Simulation summary

With r²SCAN+rVV10, we obtain for P3Te2Zr4 (R-3m, No. 166) an energy of formation of -1.3 eV per atom.